Computed values

compound	symmetry	theory	absorption cross section per unit volume of a small sphere in water from 400 to 700 nm [μm²/μm³]	absorption cross section per unit volume of a small sphere in water from 700 to 1350 nm [μm²/μm³]
rhombohedral MgZn6Ga8	R-3	DFT-r2SCAN	5.4	1.4